Relaxed structures from a DFT study of these cases:
- Si on N's site with added H near the interface of Si3N4 on the polar faces of GaN
- Si on N's site near the interface of Si3N4 on the polar faces of GaN

They can include metastable forms and reference structures, such as a clean host or a free molecule. Learned potentials proposed many of the starting structures, and made any amorphous part.

A periodic cell (Ga75H21N145Si51, charge +3), relaxed in r2SCAN:
292
Lattice="11.4786 0 0 -0.4415 11.4701 0 -0.2932 -0.2245 23.9293" pbc="T T T"
H 7.225 10.338 0.012
N 10.153 1.224 0.44
N 0.019 6.619 0.538
N 9.174 4.388 0.671
N 6.114 4.971 0.748
N 6.982 1.957 0.789
N 3.83 2.705 0.832
N 0.754 3.552 0.829
N 2.154 8.854 0.814
N 10.524 9.627 0.777
N 4.293 11.088 0.781
N 1.675 0.426 0.869
N 3.042 5.765 0.888
N 8.284 7.344 0.917
N 5.24 8.075 0.867
N 7.406 10.408 1.002
Ga 8.726 2.485 1.24
Ga 1.766 7.034 1.341
Ga 10.114 7.829 1.323
Ga 9.219 10.968 1.303
Ga 6.516 0.271 1.447
Ga 0.38 1.676 1.357
Ga 5.682 3.162 1.394
Ga 10.936 4.855 1.396
Ga 7.831 5.54 1.427
Ga 4.756 6.259 1.391
Ga 0.825 10.166 1.37
Ga 3.374 0.896 1.453
Ga 2.567 4.057 1.457
Ga 6.974 8.619 1.518
Ga 3.901 9.336 1.481
N 0.344 1.724 3.335
N 8.786 2.485 3.264
N 10.955 4.802 3.315
N 7.854 5.514 3.345
N 1.695 7.084 3.328
N 10.085 7.826 3.306
N 9.207 10.924 3.298
N 6.521 0.188 3.4
N 3.458 0.936 3.403
N 5.639 3.242 3.356
N 2.559 3.993 3.397
N 4.801 6.307 3.362
N 6.968 8.616 3.427
N 3.886 9.36 3.402
N 0.794 10.113 3.359
Ga 7.002 1.985 3.949
Ga -0.043 6.562 3.937
Ga 8.287 7.307 3.92
Ga 10.511 9.636 3.935
Ga 1.67 0.441 3.985
Ga 10.08 1.225 3.988
Ga 3.891 2.721 4.015
Ga 0.796 3.489 3.983
Ga 9.197 4.248 3.957
Ga 6.08 5.009 3.991
Ga 3.019 5.793 3.964
Ga 5.203 8.078 4.032
Ga 2.108 8.857 4.013
Ga 7.441 10.419 3.993
Ga 4.333 11.15 4.049
N 7.003 1.978 5.925
N 0.812 3.486 5.944
N 9.21 4.265 5.92
N 6.087 5.011 5.937
N 3.016 5.793 5.933
N -0.041 6.527 5.895
N 8.249 7.302 5.863
N 1.676 0.437 5.963
N 10.091 1.208 5.96
N 3.89 2.73 5.967
N 5.196 8.09 5.972
N 2.107 8.871 5.971
N 10.512 9.608 5.969
N 7.455 10.406 5.958
N 4.337 11.152 5.996
Ga 10.036 7.757 6.289
Ga 7.85 5.514 6.515
Ga 6.966 8.628 6.534
Ga 6.554 0.203 6.594
Ga 3.442 0.957 6.612
Ga 0.378 1.716 6.622
Ga 8.755 2.482 6.574
Ga 5.66 3.225 6.573
Ga 2.576 4.012 6.587
Ga 10.981 4.751 6.561
Ga 4.777 6.291 6.576
Ga 1.72 7.077 6.566
Ga 3.876 9.372 6.601
Ga 0.803 10.146 6.643
Ga 9.205 10.909 6.628
N 8.752 2.533 8.53
N 5.663 3.223 8.529
N 11.018 4.738 8.526
N 7.835 5.52 8.466
N 4.816 6.294 8.533
N 1.815 7.09 8.523
N 6.897 8.682 8.493
N 3.858 9.385 8.546
N 6.556 0.203 8.561
N 3.474 0.987 8.57
N 0.4 1.723 8.605
N 2.59 4.02 8.556
Si 10.129 8.046 8.64
N 0.851 10.214 8.624
N 9.211 10.983 8.596
Ga 9.21 4.318 9.13
Ga 7.979 7.28 9.133
Ga 5.151 8.106 9.144
Ga 10.078 1.306 9.214
Ga 6.997 1.985 9.188
Ga 3.913 2.752 9.22
Ga 6.096 4.974 9.158
Ga 3.084 5.774 9.207
Ga 0.198 6.398 9.199
Ga 7.451 10.428 9.211
Ga 4.33 11.156 9.178
Ga 1.768 0.499 9.308
Ga 0.872 3.474 9.259
Ga 2.125 8.887 9.256
Ga 10.635 10.035 9.572
N 9.213 4.363 11.048
N 8.362 7.399 11.007
N 6.158 5.002 11.104
N 3.025 5.814 11.149
N -0.028 6.635 11.081
N 5.255 8.064 11.075
N 4.292 11.11 11.116
N 10.073 1.276 11.153
N 7.004 1.98 11.155
N 3.915 2.78 11.176
N 0.845 3.541 11.247
N 2.15 8.858 11.208
N 7.459 10.421 11.175
N 1.749 0.461 11.29
N 10.59 9.864 11.517
Ga 6.487 0.177 11.722
Ga 8.775 2.588 11.71
Ga 10.966 4.858 11.688
Ga 7.888 5.62 11.729
Ga 4.819 6.267 11.717
Ga 10.131 7.962 11.733
Ga 6.998 8.635 11.716
Ga 5.684 3.232 11.791
Ga 1.72 7.074 11.849
Ga 3.947 9.307 11.771
Ga 3.522 0.992 11.879
Ga 0.364 1.727 11.879
Ga 2.621 4.062 11.935
Ga 9.111 11.076 11.989
Ga 0.989 10.157 12.111
H 0.212 1.53 13.411
N 6.119 -0.001 13.549
H 3.812 1.149 13.461
N 8.946 2.966 13.56
N 10.807 5.203 13.6
N 8.097 5.788 13.629
N 5.025 6.106 13.606
N 10.014 7.815 13.618
N 6.999 8.28 13.583
N 2.966 4.279 13.812
N 1.423 7.133 13.756
N 4.079 8.688 13.752
N 5.592 3.146 13.869
N 9.037 0.01 13.963
H -0.007 4.534 14.028
N 1.607 9.826 13.994
H 6.564 3.388 14.099
Si 9.159 4.581 14.098
H 4.286 9.622 14.141
Si 8.419 7.43 14.153
Si 5.509 7.613 14.203
Si -0.204 6.839 14.277
Si 4.58 4.652 14.369
H 0.456 2.661 14.468
Si 2.41 8.342 14.502
H 9.337 10.985 14.52
Si 5.596 1.33 14.571
Si 6.965 11.188 14.636
Si 8.833 1.737 14.734
N 0.555 3.41 15.159
N 7.253 1.384 15.289
Si 2.175 3.916 15.283
Si 0.902 10.6 15.276
N 1.521 0.808 15.506
N 10.674 10.642 15.685
N 9.21 4.337 15.762
N 4.658 0.459 15.901
N 10.101 1.843 15.921
N 3.365 2.746 15.855
N 5.708 7.647 15.91
N 8.483 7.865 15.854
N 6.594 10.171 15.927
N -0.377 6.792 16.02
N 4.726 4.831 16.096
Si 10.619 3.463 16.189
N 2.821 8.038 16.182
Si -0.103 0.804 16.292
Si 3.021 1.174 16.276
H 9.044 5.12 16.381
N 1.965 5.264 16.407
Si 7.051 8.588 16.448
Si 9.813 7.585 16.905
Si 4.394 7.921 16.915
N 1.293 10.022 16.908
Si 5.278 10.867 16.921
Si 4.552 3.339 16.986
H 6.44 2.061 17.076
Si 3.462 5.394 17.212
Si 0.505 5.752 17.163
Si -0.362 10.195 17.31
N 4.251 9.576 17.528
N 11.084 4.21 17.626
Si 2.515 9.163 17.618
N 5.694 2.341 17.72
H 6.818 6.034 17.834
N 2.594 1.346 17.922
N 10.307 8.911 17.95
N -0.14 0.313 18.011
N 9.405 6.433 18.094
N 4.079 6.694 18.11
N 6.853 0.111 18.175
N 3.502 3.994 18.198
N 7.092 8.76 18.157
H 2.034 0.608 18.325
N 0.611 6.743 18.598
H 8.739 2.136 18.674
Si 7.933 5.98 18.792
Si 2.674 2.718 18.936
Si 7.375 10.355 18.887
N 9.648 2.199 19.126
Si 10.069 3.876 19.061
Si 5.907 1.257 19.158
N 8.366 4.419 19.34
N 2.116 8.839 19.344
Si 10.364 0.679 19.424
Si 10.573 6.506 19.38
N 8.981 10.666 19.507
Si 10.11 9.296 19.649
Si 6.508 8.12 19.721
Si 4.286 6.27 19.834
Si 1.614 7.259 19.948
N 4.98 -0.089 19.956
N 1.31 3.017 19.972
N 3.832 2.278 20.101
N 10.945 4.972 20.083
N 5.435 4.891 20.161
N 7.508 6.856 20.247
N 2.574 5.851 20.278
N 9.894 7.765 20.326
N 4.902 7.913 20.279
N 6.645 9.745 20.323
N 6.406 2.463 20.361
Si 7.123 4.025 20.433
N 2.144 0.306 20.5
Si 1.146 4.643 20.62
N -0.027 9.872 20.61
Si 1.72 10.053 20.59
Si 3.777 0.724 20.792
Si 4.898 3.356 20.75
Si 4.783 9.72 20.812
N 10.99 0.919 21.137
Si 1.13 1.58 21.053
H -0.39 10.683 21.132
Si 8.69 7.359 21.484
H 0.168 8.23 21.529
N 0.691 7.354 21.556
N 3.135 9.861 21.685
Si 7.261 10.085 21.922
N 8.361 0.275 22.145
N 7.358 4.29 22.168
N 0.781 4.817 22.328
N 8.202 8.732 22.334
N 4.505 3.628 22.403
N 9.544 6.008 22.358
N 5.53 10.136 22.411
H 7.56 0.815 22.5
N 4.077 0.928 22.468
Si 9.8 1.246 22.493
N 1.67 2.278 22.54
N 10.12 3.021 22.509
H 5.487 6.114 22.552
Si -0.17 6.221 22.645
Si 8.964 4.377 22.827
Si 5.777 4.714 22.928
Si 3.424 2.392 23.04
Si 0.376 3.334 23.035
Si 4.05 10.818 22.96
H 1.921 8.638 23.721
H 10.156 9.388 23.684
H 7.939 7.278 23.835
H 4.976 7.909 23.776

A periodic cell (Ga75H21N145Si51, charge +4, net moment 1 μB), relaxed in r2SCAN:
292
Lattice="11.4786 0 0 -0.4415 11.4701 0 -0.2932 -0.2245 23.9293" pbc="T T T"
H 7.19 10.283 0.018
N 10.169 1.218 0.429
N 0.042 6.599 0.53
N 9.186 4.374 0.678
N 1.698 0.418 0.842
N 7.002 1.942 0.793
N 3.852 2.692 0.826
N 0.775 3.536 0.824
N 6.137 4.954 0.75
N 3.081 5.739 0.828
N 2.191 8.83 0.789
N 10.543 9.606 0.792
N 4.311 11.075 0.775
N 8.298 7.321 0.931
N 5.278 8.054 0.871
N 7.411 10.383 1
Ga 8.741 2.472 1.242
Ga 9.211 10.973 1.242
Ga 0.405 1.66 1.339
Ga 1.816 6.995 1.303
Ga 10.131 7.778 1.276
Ga 0.88 10.159 1.304
Ga 6.529 0.258 1.445
Ga 3.394 0.888 1.433
Ga 5.698 3.148 1.39
Ga 2.597 4.057 1.443
Ga 10.954 4.821 1.391
Ga 7.841 5.516 1.443
Ga 4.768 6.236 1.386
Ga 6.997 8.598 1.544
Ga 3.942 9.318 1.462
N 0.353 1.706 3.321
N 8.808 2.464 3.269
N 10.975 4.775 3.305
N 1.733 7.054 3.289
N 10.113 7.785 3.305
N 9.215 10.913 3.281
N 6.546 0.17 3.403
N 3.485 0.92 3.386
N 5.663 3.229 3.356
N 2.581 3.969 3.388
N 7.883 5.504 3.365
N 4.837 6.291 3.362
N 3.932 9.339 3.383
N 0.837 10.09 3.355
N 7.012 8.595 3.455
Ga 10.533 9.611 3.606
Ga 1.696 0.448 3.937
Ga 3.057 5.765 3.947
Ga 0.018 6.518 3.91
Ga 10.101 1.212 3.997
Ga 7.019 1.973 3.95
Ga 3.914 2.705 4.008
Ga 0.821 3.467 3.975
Ga 9.222 4.228 3.96
Ga 6.104 4.991 4
Ga 8.316 7.285 3.954
Ga 5.237 8.052 4.036
Ga 2.166 8.806 3.961
Ga 7.454 10.405 4.01
Ga 4.352 11.133 4.035
N 1.693 0.45 5.919
N 7.018 1.969 5.927
N 0.831 3.453 5.937
N 9.233 4.252 5.917
N 6.126 5 5.946
N 3.063 5.762 5.916
N 0.034 6.468 5.853
N 8.329 7.296 5.927
N 2.188 8.816 5.906
N 10.098 1.174 5.969
N 3.914 2.712 5.961
N 5.262 8.068 5.978
N 7.479 10.4 5.971
N 4.346 11.134 5.982
Ga 10.128 7.639 6.276
Ga 7.879 5.497 6.537
Ga 0.99 10.159 6.51
Ga 6.55 0.205 6.591
Ga 3.463 0.953 6.607
Ga 0.377 1.699 6.629
Ga 8.762 2.479 6.585
Ga 5.675 3.219 6.581
Ga 2.595 3.99 6.581
Ga 11.007 4.712 6.563
Ga 4.811 6.272 6.586
Ga 1.784 7.036 6.56
Ga 7.018 8.622 6.56
Ga 3.942 9.346 6.594
N 10.543 9.497 6.572
Ga 9.165 10.94 6.741
Si 10.977 8.92 8.243
N 8.72 2.599 8.533
N 5.641 3.24 8.532
N 2.584 4 8.539
N 11.01 4.803 8.514
N 7.885 5.602 8.479
N 4.826 6.29 8.536
N 1.832 7.053 8.506
N 7.011 8.687 8.514
N 3.937 9.36 8.535
N 0.911 9.995 8.499
N 6.465 0.248 8.552
N 3.381 0.936 8.561
N 0.36 1.712 8.603
N 9.007 11.155 8.67
Ga 9.216 4.361 9.137
Ga 0.037 6.593 9.059
Ga 6.974 2.015 9.197
Ga 3.877 2.723 9.216
Ga 0.855 3.51 9.245
Ga 6.11 4.993 9.168
Ga 3.069 5.751 9.205
Ga 8.088 7.319 9.211
Ga 5.223 8.08 9.154
Ga 7.297 10.49 9.25
Ga 4.273 11.157 9.19
Ga 1.657 0.405 9.287
Ga 10.033 1.395 9.263
Ga 2.249 8.8 9.263
Ga 9.977 10.021 9.86
N -0.075 6.704 10.991
N 8.36 7.432 11.045
N 9.194 4.391 11.052
N 6.143 5.008 11.108
N 3.009 5.815 11.14
N 5.253 8.072 11.082
N 4.261 11.11 11.121
N 1.683 0.426 11.24
N 10.037 1.305 11.198
N 6.981 1.995 11.157
N 3.882 2.764 11.163
N 0.822 3.559 11.228
N 2.14 8.858 11.196
N 7.425 10.444 11.215
Ga 10.961 4.913 11.639
Ga 6.436 0.21 11.749
Ga 8.742 2.629 11.729
Ga 4.795 6.272 11.722
N 10.462 9.888 11.664
Ga 5.645 3.235 11.789
Ga 7.862 5.64 11.75
Ga 1.679 7.068 11.813
Ga 10.111 7.935 11.791
Ga 6.982 8.644 11.756
Ga 3.934 9.307 11.789
Ga 3.457 0.979 11.869
Ga 0.346 1.744 11.87
Ga 2.602 4.066 11.934
Ga 0.946 10.146 12.091
Ga 9.031 11.161 12.136
H 3.636 1.104 13.439
H 0.262 1.52 13.402
N 6.094 0.062 13.578
N 8.92 2.975 13.578
N 10.803 5.209 13.57
N 8.079 5.791 13.643
N 5.015 6.117 13.606
N 6.99 8.29 13.612
N 1.403 7.138 13.728
N 10.001 7.806 13.659
N 2.954 4.287 13.798
N 4.066 8.699 13.754
N 5.57 3.153 13.865
N 9.005 0.043 14.034
H -0.008 4.533 13.979
N 1.575 9.826 13.973
H 6.545 3.402 14.078
Si 9.156 4.594 14.094
Si 8.403 7.426 14.176
Si 5.497 7.618 14.213
H 4.263 9.63 14.156
Si -0.205 6.832 14.279
Si 4.556 4.664 14.365
H 0.445 2.663 14.461
Si 2.388 8.34 14.489
Si 5.589 1.378 14.627
H 9.309 11.011 14.592
Si 6.928 11.223 14.674
Si 8.807 1.775 14.781
N 0.551 3.412 15.149
N 7.231 1.417 15.343
Si 2.178 3.906 15.264
Si 0.886 10.611 15.258
N 1.51 0.816 15.511
N 10.655 10.658 15.68
N 3.376 2.741 15.846
N 9.217 4.351 15.758
N 4.644 0.463 15.918
N 10.093 1.859 15.944
N 5.698 7.651 15.919
N 8.472 7.862 15.875
N 6.573 10.181 15.939
N -0.381 6.786 16.021
N 4.715 4.838 16.093
Si 10.626 3.477 16.184
N 2.805 8.043 16.17
Si -0.105 0.82 16.296
Si 3.013 1.181 16.284
H 9.039 5.129 16.376
N 1.961 5.258 16.387
Si 7.038 8.598 16.448
Si 9.815 7.585 16.904
Si 4.375 7.927 16.91
N 1.277 10.025 16.889
Si 5.254 10.867 16.935
Si 4.544 3.345 16.989
H 6.433 2.076 17.086
Si 0.514 5.745 17.142
Si 3.45 5.395 17.201
Si -0.37 10.203 17.295
N 4.242 9.575 17.54
N 11.086 4.215 17.626
Si 2.509 9.174 17.592
N 5.694 2.364 17.734
N 2.58 1.351 17.926
H 6.813 6.059 17.864
N -0.143 0.313 18.014
N 10.308 8.914 17.952
N 9.416 6.45 18.117
N 4.057 6.698 18.109
N 6.848 0.12 18.178
N 3.494 4.006 18.203
N 7.102 8.775 18.157
H 2.024 0.614 18.334
H 8.754 2.134 18.649
N 0.619 6.738 18.576
Si 7.946 5.974 18.797
Si 2.676 2.724 18.931
Si 7.372 10.373 18.883
N 9.646 2.2 19.135
Si 10.079 3.87 19.061
Si 5.904 1.269 19.156
N 8.373 4.42 19.345
N 2.108 8.848 19.33
Si 10.37 0.686 19.426
Si 10.607 6.471 19.373
N 8.983 10.672 19.51
Si 10.113 9.325 19.628
Si 6.52 8.145 19.707
Si 4.298 6.264 19.822
Si 1.629 7.258 19.894
N 4.979 -0.094 19.956
N 1.312 3.015 19.972
N 3.835 2.282 20.099
N 10.947 4.959 20.093
N 5.457 4.899 20.164
N 7.574 6.91 20.246
N 2.578 5.866 20.292
N 9.9 7.756 20.332
N 4.928 7.903 20.276
N 6.659 9.756 20.327
N 6.411 2.452 20.377
Si 7.134 4.001 20.434
N 2.146 0.297 20.503
Si 1.154 4.637 20.621
N -0.033 9.855 20.625
Si 1.732 10.049 20.585
Si 4.908 3.359 20.744
Si 3.781 0.728 20.785
Si 4.791 9.723 20.806
N 10.999 0.914 21.136
Si 1.14 1.579 21.051
H -0.397 10.662 21.154
N 0.598 7.335 21.486
Si 8.691 7.36 21.542
H 0.175 8.263 21.532
N 3.139 9.838 21.687
Si 7.267 10.098 21.926
N 8.368 0.281 22.146
N 7.369 4.286 22.168
N 0.786 4.819 22.327
N 4.516 3.626 22.399
N 9.536 6.008 22.38
N 8.23 8.753 22.356
N 5.538 10.127 22.411
H 7.564 0.831 22.474
N 4.081 0.919 22.463
Si 9.81 1.249 22.481
N 1.685 2.28 22.533
N 10.131 3.021 22.51
H 5.507 6.111 22.563
Si -0.184 6.196 22.644
Si 8.965 4.36 22.834
Si 5.787 4.707 22.928
Si 3.439 2.389 23.033
Si 0.394 3.33 23.032
Si 4.058 10.812 22.954
H 1.985 8.624 23.697
H 10.161 9.363 23.697
H 5.029 7.885 23.78
H 7.924 7.244 23.851

A periodic cell (Ga75H21N145Si51, charge +4, net moment 1 μB), relaxed in r2SCAN:
292
Lattice="11.4786 0 0 -0.4415 11.4701 0 -0.2932 -0.2245 23.9293" pbc="T T T"
H 7.236 10.256 0.03
N 10.154 1.208 0.434
N 0.016 6.612 0.555
N 9.17 4.376 0.688
N 1.678 0.408 0.825
N 6.983 1.939 0.775
N 3.829 2.693 0.826
N 0.754 3.54 0.834
N 6.117 4.959 0.753
N 2.157 8.837 0.82
N 10.528 9.606 0.795
N 4.288 11.076 0.777
N 3.045 5.756 0.85
N 5.257 8.066 0.885
N 8.293 7.332 0.958
N 7.408 10.38 1.017
Ga 8.726 2.46 1.228
Ga 0.395 1.65 1.341
Ga 1.782 7.012 1.343
Ga 9.222 10.952 1.299
Ga 6.515 0.252 1.428
Ga 3.361 0.883 1.441
Ga 5.68 3.142 1.378
Ga 2.578 4.062 1.441
Ga 10.941 4.839 1.403
Ga 7.826 5.527 1.444
Ga 4.742 6.247 1.378
Ga 10.122 7.817 1.358
Ga 0.834 10.164 1.366
Ga 3.907 9.324 1.476
Ga 6.98 8.599 1.563
N 8.789 2.456 3.248
N 0.35 1.702 3.324
N 5.643 3.22 3.341
N 10.965 4.791 3.326
N 1.694 7.071 3.345
N 9.214 10.909 3.292
N 6.525 0.168 3.388
N 3.463 0.918 3.396
N 2.57 3.975 3.385
N 7.86 5.507 3.376
N 4.807 6.298 3.354
N 10.091 7.813 3.356
N 3.896 9.345 3.4
N 0.803 10.098 3.353
N 6.988 8.591 3.48
Ga 7.001 1.965 3.931
Ga 9.205 4.212 3.923
Ga 3.027 5.773 3.939
Ga 10.527 9.644 3.94
Ga 1.679 0.422 3.975
Ga 10.09 1.205 3.978
Ga 3.893 2.701 4
Ga 0.814 3.461 3.957
Ga 6.065 4.987 3.965
Ga -0.032 6.546 3.955
Ga 8.307 7.289 3.962
Ga 5.199 8.059 4.028
Ga 2.115 8.852 4
Ga 7.453 10.42 3.987
Ga 4.338 11.136 4.039
N 7 1.96 5.913
N 0.826 3.457 5.917
N 9.217 4.205 5.877
N 6.068 4.984 5.907
N 3.027 5.773 5.915
N 1.685 0.411 5.959
N 10.102 1.174 5.955
N 3.891 2.709 5.957
N -0.046 6.516 5.966
N 8.297 7.284 6.004
N 5.2 8.074 5.971
N 2.119 8.869 5.962
N 10.525 9.602 5.968
N 7.469 10.409 5.951
N 4.346 11.137 5.992
Ga 10.099 7.805 6.26
Ga 7.838 5.404 6.443
Ga 10.973 4.687 6.499
Ga 1.76 7.075 6.516
Ga 6.944 8.658 6.505
Ga 6.557 0.193 6.588
Ga 3.445 0.939 6.603
Ga 0.389 1.689 6.604
Ga 8.757 2.43 6.556
Ga 5.654 3.199 6.564
Ga 2.582 3.994 6.565
Ga 4.783 6.274 6.562
Ga 3.885 9.364 6.6
Ga 0.808 10.13 6.648
Ga 9.22 10.883 6.641
N 7.807 5.398 8.391
N 8.755 2.464 8.511
N 5.657 3.204 8.521
N 2.584 4.021 8.54
N 10.994 4.633 8.458
N 4.817 6.287 8.52
N 1.794 7.103 8.472
N 7.007 8.624 8.478
N 3.899 9.352 8.549
N 6.574 0.165 8.558
N 3.468 0.962 8.563
N 0.407 1.683 8.586
Ga 8.229 7.196 8.589
N 0.817 10.155 8.634
N 9.257 10.893 8.613
Ga 0.26 6.235 8.981
Ga 9.188 4.249 9.086
Ga 6.09 4.966 9.146
Ga 5.236 8.082 9.13
Ga 10.094 1.241 9.191
Ga 6.991 1.961 9.175
Ga 3.908 2.741 9.204
Ga 0.881 3.42 9.236
Ga 3.087 5.78 9.185
Ga 2.143 8.889 9.236
Ga 7.487 10.399 9.208
Ga 4.34 11.143 9.168
Ga 1.753 0.453 9.291
Ga 10.608 9.819 9.527
Si 9.991 7.616 10.026
N -0.156 6.69 10.842
N 9.185 4.423 11.001
N 10.069 1.384 11.118
N 6.993 2.01 11.143
N 6.174 5.067 11.087
N 2.982 5.876 11.125
N 8.59 7.553 11.129
N 5.297 8.089 11.064
N 4.294 11.134 11.107
N 3.923 2.844 11.157
N 0.834 3.6 11.216
N 2.142 8.91 11.19
N 7.478 10.464 11.181
N 1.783 0.541 11.269
Ga 10.936 4.899 11.621
N 10.639 10.139 11.639
Ga 6.481 0.207 11.724
Ga 8.749 2.654 11.682
Ga 7.907 5.705 11.704
Ga 4.803 6.301 11.707
Ga 7.021 8.676 11.716
Ga 5.693 3.285 11.787
Ga 1.665 7.146 11.791
Ga 3.964 9.327 11.752
Ga 3.551 1.057 11.855
Ga 0.369 1.78 11.858
Ga 2.611 4.111 11.927
Ga 9.076 11.262 11.998
Ga 1.068 10.28 12.127
Ga 10.013 8.539 12.262
H 3.843 1.195 13.449
H 0.212 1.56 13.384
N 6.106 0.018 13.547
N 8.947 2.985 13.536
N 10.805 5.241 13.542
N 8.088 5.789 13.611
N 5.006 6.13 13.592
N 6.999 8.274 13.584
N 1.375 7.187 13.703
N 4.069 8.713 13.728
N 5.58 3.18 13.848
N 2.945 4.31 13.792
N 9.986 7.834 13.873
N 9.012 0.061 13.968
H -0.007 4.553 13.951
N 1.616 9.869 13.991
H 6.545 3.421 14.103
Si 9.16 4.591 14.071
H 4.274 9.649 14.119
Si 8.345 7.381 14.239
Si 5.484 7.634 14.196
Si -0.184 6.816 14.329
H 0.432 2.68 14.447
Si 4.554 4.674 14.355
Si 2.401 8.371 14.483
H 9.323 11.04 14.513
Si 5.551 1.353 14.56
Si 6.941 11.227 14.649
Si 8.805 1.776 14.736
N 0.535 3.439 15.126
N 7.222 1.423 15.283
Si 2.17 3.915 15.258
Si 0.886 10.626 15.272
N 1.494 0.832 15.507
N 9.215 4.36 15.732
N 10.651 10.655 15.67
N 3.365 2.748 15.83
N 4.633 0.459 15.891
N 10.082 1.864 15.916
N 5.677 7.668 15.9
N 8.419 7.799 15.926
N 6.586 10.187 15.928
N 4.709 4.844 16.083
N -0.384 6.754 16.051
Si 10.616 3.478 16.174
N 2.791 8.047 16.156
Si -0.127 0.818 16.291
Si 3.005 1.189 16.274
H 9.013 5.124 16.361
N 1.952 5.259 16.39
Si 7.013 8.601 16.467
Si 9.801 7.563 16.926
Si 4.359 7.93 16.902
N 1.264 10.029 16.895
Si 5.25 10.875 16.918
Si 4.535 3.346 16.976
H 6.415 2.065 17.069
Si 3.446 5.396 17.2
Si 0.508 5.72 17.173
Si -0.389 10.2 17.292
N 4.231 9.581 17.523
N 11.071 4.197 17.628
Si 2.499 9.18 17.597
N 5.68 2.36 17.719
N 2.571 1.356 17.916
H 6.806 6.057 17.868
N 10.29 8.908 17.947
N -0.17 0.311 18.005
N 9.409 6.435 18.138
N 4.047 6.704 18.103
N 6.83 0.124 18.172
N 3.489 4.005 18.194
N 7.071 8.781 18.167
H 2.024 0.615 18.328
H 8.731 2.128 18.65
N 0.606 6.728 18.594
Si 7.931 5.97 18.81
Si 2.668 2.727 18.928
Si 7.348 10.378 18.889
N 9.626 2.193 19.131
Si 10.061 3.862 19.068
Si 5.879 1.272 19.152
N 2.095 8.847 19.328
Si 10.351 0.683 19.429
N 8.357 4.415 19.352
Si 10.595 6.463 19.398
N 8.964 10.668 19.505
Si 10.092 9.322 19.628
Si 6.503 8.148 19.721
Si 4.286 6.266 19.826
Si 1.618 7.259 19.907
N 4.96 -0.096 19.951
N 1.308 3.018 19.974
N 3.834 2.277 20.086
N 10.934 4.946 20.1
N 5.442 4.899 20.163
N 2.568 5.867 20.298
N 7.558 6.912 20.252
N 9.882 7.756 20.341
N 4.91 7.904 20.279
N 6.639 9.761 20.333
N 6.396 2.451 20.373
Si 7.122 3.995 20.443
N 2.128 0.302 20.495
Si 1.14 4.635 20.635
N -0.05 9.857 20.613
Si 1.715 10.053 20.584
Si 4.893 3.359 20.746
Si 3.765 0.727 20.784
Si 4.77 9.727 20.811
N 10.982 0.915 21.135
Si 1.121 1.58 21.053
H -0.416 10.661 21.148
N 0.579 7.336 21.493
H 0.16 8.265 21.54
Si 8.672 7.361 21.555
N 3.116 9.842 21.683
Si 7.242 10.103 21.936
N 8.348 0.282 22.145
N 7.353 4.286 22.173
N 0.765 4.823 22.34
N 4.497 3.627 22.399
N 9.521 6.009 22.386
N 8.199 8.753 22.358
N 5.513 10.13 22.413
H 7.546 0.835 22.477
N 4.061 0.92 22.46
Si 9.793 1.241 22.497
N 1.665 2.285 22.533
N 10.112 3.018 22.517
H 5.486 6.111 22.562
Si -0.201 6.203 22.672
Si 8.95 4.36 22.844
Si 5.769 4.709 22.932
Si 3.417 2.388 23.036
Si 0.372 3.331 23.043
Si 4.032 10.812 22.96
H 1.936 8.628 23.728
H 10.154 9.355 23.703
H 5.014 7.912 23.795
H 7.942 7.268 23.878
